Calculated properties

V4CrMn [P4/mmm], +1.2% biaxial strain in the (100) plane by PET-OMat-S (machine-learned potential) -> strain energy 4.028 meV per atom, average in-plane stress (tensile positive) 4.267 GPa
NaCl-type lanthanum antimonide by AM05+SOC -> theoretical VBM–CBM gap 0.00 eV [experiment: band gap = 0 eV (NaCl type, a metal, no gap)]
Cd4SSe3 [P4/mmm] by PBEsol -> near-Fermi-level density of states (DOS, window half-width ≈ 0.2 eV) 0.262 states/eV per atom
Ag2In2S3Te [C2] by M06 -> theoretical VBM–CBM gap 1.73 eV
SnZrBr6 [C2/m] by TASK (remark: doubtful) -> directionally averaged hole effective mass (harmonic mean) 0.459 mₑ
C4H7I2NS2 [Cc] by r2SCAN+D3(BJ) -> average ε∞ 3.586, mean long-wavelength refractive index 1.894
Sc5Pt4Si [P4/mmm] by r2SCAN -> average volume per atom 17.9 Å³/atom
Mn3WO6 [R-3], -0.5% uniaxial strain along [11-20] by rSCAN (remark: not the ground state; doubtful) -> directionally averaged hole effective mass (harmonic mean) 2.291 mₑ
Mo3VTe8 [Pmm2] by HSE06 (remark: doubtful: it includes the strain energy of another functional's geometry) -> formation energy per atom -0.35 eV per atom
La4RhAg2In [R-3m] by MACE-MPA-0 (machine-learned potential) -> formation energy per atom -0.47 eV per atom
Ga2AlBP3Sb [P3m1], +1.5% biaxial strain in the (0001) plane, other dimensions held by PBEsol -> theoretical VBM–CBM gap 0.00 eV
PtVMoS6 [Cm] by r2SCAN+rVV10 -> formation energy per atom -0.77 eV per atom
PtPdAuGa [P4mm] by PBEsol -> C13 177.8 GPa, C33 230.2 GPa, C44 68.52 GPa, Poisson's ratio νH in the Hill approximation 0.385, vL (polycrystal) 4.072 km s⁻¹, shear sound speed (polycrystalline) 1.761 km s⁻¹
Al4InGaP4As2 [Cm], +4.5% uniaxial strain along [001], other dimensions held by MACE-MPA-0 (machine-learned potential) -> strain energy 19.26 meV per atom, applied uniaxial stress (σ > 0 for tension) 5.851 GPa
In4PAsSb2 [Aem2] by r2SCAN (remark: doubtful: the gap is so narrow that the bands may be crossed or inverted) -> theoretical smallest direct gap 0.043 eV
BaTiP2 [P4/nmm] by vdW-DF-cx -> near-Fermi-level density of states (DOS, window half-width ≈ 0.2 eV) 0.112 states/eV per atom
YFeB [P4/nmm], +3% biaxial strain in the (001) plane by PBEsol+SOC -> magnetic moment per atom 0.01 μB/atom
ZrRhPdCu [Pmmm] by PBEsol -> theoretical VBM–CBM gap 0.00 eV
NaTbO2 [Imma] by PBEsol -> magnetic moment per atom 1.50 μB/atom
Na2MnSnTe4 [P-4] by vdW-DF-cx -> magnetic moment per atom 0.00 μB/atom
Mn2CoAuSb2 [P-4m2] by LDA -> near-Fermi-level density of states (DOS, window half-width ≈ 0.2 eV) 0.283 states/eV per atom, spin polarisation near the Fermi level 95.70 %, largest local spin magnetic moment μ_spin 3.480 Bohr magnetons
C7H7N5O2S [P-1], at 1.5 GPa by PBEsol+D3(BJ) -> theoretical VBM–CBM gap 3.52 eV
La2Pd4As3Sb [P-4m2] by PET-OMat-S (machine-learned potential) -> average volume per atom 20.8 Å³/atom
WTiS2Se2 [P-6m2], -1.2% biaxial strain in the (0001) plane by r2SCAN+rVV10 -> theoretical VBM–CBM gap 0.00 eV